At the r2SCAN ΔSCF on r2SCAN+rVV10 geometries level, a surface O atom (bonded to Si, and to Si of the adsorbate; 0.1 Å above the adsorbate-free surface's top heavy atom) beside the adsorbed product of the step O-SiHCl2* + H2O → O-SiHCl(OH)* + HCl (earlier: SiHCl3 binds at O-H and loses Cl as HCl) on silanol-terminated SiO2 (α-cristobalite, (101) face) with 4.9 single ≡Si–OH sites per nm² (0.61 nm⁻² coverage) (remark: its lab check passed, but had no case like this; the product may have lower forms) shows a core-level O 1s binding energy (from the vacuum level of the adsorbate-free surface, calibrated to one measured line) of 538.11 eV, a core-level O 1s binding-energy shift (relative to the substrate's own line) of 0.14 eV, an initial-state part of the O 1s shift (relative to the substrate's own line) of 0.04 eV and a final-state (screening) part of the O 1s shift (relative to the substrate's own line) of 0.10 eV.
At the DD-r2SCAN level, N incorporated on the O sublattice in rutile germanium dioxide (lowest-energy structure taken separately for each charge) (remark: the supercell may bias an open shell's anisotropy; not checked against measurements) shows a lowest principal value of the elastic dipole (positive if it expands the crystal) (charge 0) of 2.6 eV, a middle principal value of the elastic dipole (positive if it expands the crystal) (charge 0) of 4.4 eV and a highest principal value of the elastic dipole (positive if it expands the crystal) (charge 0) of 4.7 eV.
According to RPBE//rev-vdW-DF2, SiHCH3 adsorbed on Ru(0001) (remark: the same calculation in rev-vdW-DF2 missed its lab check; a bond is so stretched that an adsorbate may be little more than its pieces) has a formation energy (against CH4(g), SiH4(g) and H2(g)) of -1.36 eV.
According to GGA-PBEsol, wurtzite-type AlN with magnesium substituted on 12.5% and germanium on 12.5% of the cation sites (0 GPa, Al36Mg6Ge6N48 quasirandom supercell, single configuration) has a longitudinal sound speed along c at open circuit of 9.85 km/s.
According to RPBE on r2SCAN+rVV10 geometries, Bi adatom on a free-standing 1H-MoSe2 monolayer containing a single top-layer Se vacancy (remark: the same calculation in r2SCAN+rVV10 missed its lab check; the saddle is unconfirmed) has an energy relative to the free atom (at the transition state for passing through) of 4.44 eV and an energy relative to an adatom on the pristine sheet (at the transition state for passing through) of 4.40 eV.
According to rev-vdW-DF2, CH3C(O)CHCCH2/PtSi(011), Si-terminated, axes b < a < c has a zero-point energy change on adsorption of 0.1 eV, a net Bader charge on the adsorbate of -1.69 e, a work function change on adsorption (one adsorbate per 1.58 nm²) of -0.71 eV and a highest harmonic wavenumber of the adsorbate of 3079 cm-1.
At the HSE level, an O vacancy near the interface of amorphous SiO2 on amorphous InGaZnO4 (model 2) (1.2 Å into the amorphous InGaZnO4 from interface 1, total charge 0, reaction: the O vacancy + H2 → 2 H on its cations) (remark: one path at one site in one model; an end point may not be fully relaxed; the products have a lower arrangement; not checked against measurements) shows an energy of the final state relative to the neutral site alone and H2 in the gas of 0.40 eV.
At the HSE level, V_O+NH near the interface of amorphous Al2O3 on amorphous InGaZn4O7 (a-Al2O3 side of interface 1, d = 0.1 Å) (remark: one site in one model; the passivant doesn't stay bonded at the defect; not checked against measurements) shows a binding energy (positive if bound) relative to a free NH radical (charge +1 before and after) of 4.02 eV and a binding energy (positive if bound) relative to a free NH radical (charge 0 before and after) of 5.30 eV.